Calculated properties

| compound | space group | functional | formation energy [eV atom⁻¹] |
|---|---|---|---|
| Hf4NiPd7Zn4 | P-43m | r²SCAN+rVV10 | -0.6 |
| ZrCoGa2 | Cmcm, no. 63 | r²SCAN | -0.5 |